Simulation summary

(010)-oriented Mg2ZnO3 surface (space group Ama2), slab thickness = 4.0 Å / GGA-PBEsol / conduction band minimum below the vacuum level: 3.38 eV
(010)-oriented Sc2Ge2Se5 surface (space group Cm), slab thickness = 10.9 Å / HISS / conduction band minimum below the vacuum level: 3.21 eV
(100)-oriented Rb3AuSn4 surface (space group Pmmn), slab thickness = 10.6 Å / DFT-LDA / conduction band minimum below the vacuum level: 2.66 eV
Cs2PdI2Cl4 (space group I4/mmm), (100) surface, 16.1 Å film / r²SCAN / conduction band minimum below the vacuum level: 5.63 eV
(11-20)-oriented MgCd3STe3 surface (space group P3m1), slab thickness = 8.9 Å / DFT-LDA / conduction band minimum below the vacuum level: 4.02 eV
(11-20)-oriented Ca2AuO2Br surface (space group R-3m), slab thickness = 9.4 Å / r²SCAN / conduction band minimum below the vacuum level: 1.75 eV
Ga4Se3Te3 (space group Cm), (010) surface, 8.1 Å film / r²SCAN / conduction band minimum below the vacuum level: 3.88 eV
(100)-oriented SrBe2PAs surface (space group I4mm), slab thickness = 3.7 Å / GGA-PBEsol (remark: doubtful: the cells may differ in a second way, such as a distortion that only some of them made, so their differences needn't come from the stated change) / conduction band minimum below the vacuum level: 3.25 eV
(11-20)-oriented BaBi2O6 surface (space group P-31m), slab thickness = 8.4 Å / HSE / conduction band minimum below the vacuum level: 5.40 eV
(100)-oriented Si2GeSn surface (space group P2/m), H-passivated thin film, t = 13.3 Å / GGA-PBEsol / conduction band minimum below the vacuum level: 3.91 eV
(100)-oriented GaTaO4 surface (space group Pna2_1), slab thickness = 8.4 Å / HSE / conduction band minimum below the vacuum level: 4.07 eV
(110)-oriented RbPS3 surface (space group Immm), slab thickness = 21.4 Å / HSE / conduction band minimum below the vacuum level: 2.85 eV